Task: estimate the ωB97M-V//r2SCAN+rVV10 result for the reaction Zn(CH3)2(g) → ZnCH3* + CH3* (dissociative adsorption; ZnCH3 goes to the P atom and CH3 to the In atom) at two top atoms that surface each other across a trough (bare In and bare P) on clean InP(110) (1.47 nm² cell) (remark: r2SCAN+rVV10 missed its lab check on barriers).
Answer: ΔE‡ (from the adsorbed state) 0.30 eV, E$_{TS}$ relative to separated reactants -0.66 eV, ΔE‡_rev 0.20 eV and overall activation energy, largest rise from any state to a later one 0.30 eV

Q: What does LAK on r2SCAN geometries give for an O atom (bonded to 3 In and 1 Zn; 2.77 Å from the defect) at interstitial H (charge +1; as a hydroxyl; nearest metals In at 2.6 Å, In at 2.6 Å, In at 2.8 Å, Ga at 3.3 Å and In at 3.3 Å) in InGaZnO$_4$ in the amorphous phase (remark: such values missed their lab check; a learned potential made the glass)?
A: The C_Q(¹⁷O) is 2.31 MHz.

Task: estimate the HSE06 on r2SCAN geometries result for an In atom (bonded to 5 O; to 4 O without the defect; 3.15 Å from the defect) at interstitial H (charge -1; as H on metal; nearest metals In at 1.8 Å, In at 2.2 Å, Zn at 2.4 Å, In at 2.5 Å and In at 3.1 Å) in amorphous oxide with a metal composition of In:Ga:Zn = 4:2:3 (remark: such values missed their lab check, which had only other elements; a learned potential made the glass; usually not the lowest form at this charge).
Answer: C_Q (e²qQ/h) of ¹¹⁵In -259 MHz

Q: What does r2SCAN+rVV10 give for the reaction Hf(NO3)4 → Hf(NO3)4* (between the inhibitors) at a full inhibitor layer of acetylacetone (enol) (bound by Hacac → C5H7O2* + ½ H2; 2.5 per nm²) on clean (0001) facet of Ru (1.57 nm² supercell) (remark: not checked against measurements; the adsorbed precursor is ionized, so this holds only at about one per cell; the inhibitors move aside, over an unknown barrier; the top may be a constrained point on the way into the layer)?
A: The barrier height measured from the adsorbed state is 0.66 eV.